| compound | symmetry | system | method | remark | result |
|---|---|---|---|---|---|
| ordered In0.25Al0.75P | P-43m | gold incorporated on the aluminum sublattice, an ordered alloy | HSE06 | spin-orbit coupling matters here, and is left out; less sure for a partly filled d or f shell; the host's gap may be too narrow | (1+/0) thermodynamic transition level above the valence band edge 0.29 eV; (1+/0) thermodynamic transition level below the conduction band edge 2.12 eV; (0/1−) thermodynamic transition level above the valence band edge 0.91 eV; (0/1−) thermodynamic transition level below the conduction band edge 1.49 eV; (1−/2−) thermodynamic transition level above the valence band edge 1.42 eV; (1−/2−) thermodynamic transition level below the conduction band edge 0.98 eV |
| bare TiN (100) substrate | - | C atom (in C4H10AlO; bonded to 3 H and C; one of 2 alike) of the adsorbed product of the step AlMe2(OiPr) → AlMe(OiPr)* + Me*, coverage 0.86 per nm² | PBEsol ΔSCF on r2SCAN+rVV10 geometries | not checked against measurements; the program warned about the relaxation's electronic state; the product may have lower forms; the hole is probably overscreened in this small cell; a charge-transfer final state, so the main line may lie higher | core-level C 1s binding-energy shift (relative to C bonded to 3 H and C in gaseous AlMe2(OiPr), after adding the adsorbate-free surface's work function) -1.20 eV |
| clean Nb(110) single-crystal surface | - | ordered monolayer of the carboxylic acid C11H5F17O2 (R-COOH → RCOO* + ½ H2, R = 1H,1H,2H,2H-perfluorodecyl) | BEEF-vdW on rev-vdW-DF2 geometries | not checked against measurements; a small difference, which magnifies errors; at one density or more, a carboxylate has bent over, and binds through its carbon too | differential reaction energy per molecule from 2.61 to 3.26 molecules/nm² (negative = favorable) -4.8 eV; differential reaction energy per molecule from 3.26 to 3.72 molecules/nm² (negative = favorable) -2.6 eV |
| 3C-carborundum | F-43m | rhenium incorporated on the carbon sublattice, charge +1, 2 unpaired electrons, Re relaxed off the site, no free-carrier scattering, 1e20 defects/cm³ | r2SCAN + T-matrix and Boltzmann transport | this method missed its lab check on dopants that give free carriers; the defect's scattering is probably a little low; leaves out scattering by the defect's spin or reorientation | lattice contribution to the thermal conductivity at 200 K 162 W/(m K); lattice contribution to the thermal conductivity at 400 K 117 W/(m K); lattice contribution to the thermal conductivity at 600 K 92.0 W/(m K) |
| GaN (gallium mononitride) | - | arsenic–manganese complex (As_N–Mn_Ga), charge +1, spin 3/2, about Cs symmetry, nucleus: Mn with 3 N at 1.89 to 1.90 Å and 1 As at 2.28 Å, part of the defect and with the most spin | DD-PBE0 on HSE06 geometries | - | net unpaired spin inside the atomic Voronoi polyhedron 3.103 electrons |
| Ge4Se3S | P-1 | W on Ge's site, an ordered alloy, on the 2i site with 1 S + 2 Se neighbours at a mean 2.53 Å | G₀W₀@r2SCAN + r2SCAN+rVV10 relaxation energies | spin-orbit coupling matters here, and is left out; less sure for a partly filled d or f shell; not converged with the cell's size; not checked against measurements | (1−/2−) thermodynamic transition level above the valence band edge 1.25 eV |
| Rh (elemental rhodium) | Fm-3m | cleavage through a sheet of P on Rh sites in the (111) plane, 4.0 P per nm² or 1 per 4 primitive cells of the plane, neutral cell, cut between atomic planes 2.19 Å apart, with P on the relaxed surface after cleaving | r2SCAN | - | P Bader charge 0.01 e; nearest P–Rh separation 2.335 Å; P height above the topmost host atom -0.18 Å |
| gallium zinc oxide (amorphous, 1 Ga per 1 Zn) | - | O atom (neighbours Ga at 1.91 Å (which has 4 O), Ga at 1.92 Å (4 O), Zn at 1.98 Å (4 O), Zn at 2.25 Å (4 O)), defect-free, quenched sample 2, 1 eV broadening, energy scale calibrated to ZnO's measured peak | r2SCAN with half a core hole | not checked against measurements; a learned potential made the glass | oxygen K-edge photoabsorption cross section at peak 1 of 3 1.32 Mb; σ_peak (O K-edge, 2nd of 3 peaks) 0.54 Mb; O K-edge XAS peak height (absolute cross section, 3rd of 3 peaks) 0.45 Mb |